DFT results

According to PET-OMAD-S (machine-learned potential), ordered HgS$_{0.5}$Se$_{0.5}$ (space group P3m1) has a lowest zone-centre optic mode frequency (negative when imaginary) of 20.37 cm-1.

According to PBEsol+D3, Br$_6$GeZn (space group R3) has a lowest zone-centre optic mode frequency (negative when imaginary) of 66.16 cm-1.

At the SevenNet-l3i5 (machine-learned potential) level, ordered Si$_{1.5}$Ge$_{0.5}$C (space group I$\bar{4}$m2) (remark: doubtful: it relaxed to a cell whose proportions differ from the given one's by over 8%) shows a lowest zone-centre optic mode frequency (negative when imaginary) of 113.0 cm-1.

At the DFT (PBEsol) level, AuCuSn$_8$ (space group C222) shows a lowest zone-centre optic mode frequency (negative when imaginary) of 33.36 cm-1.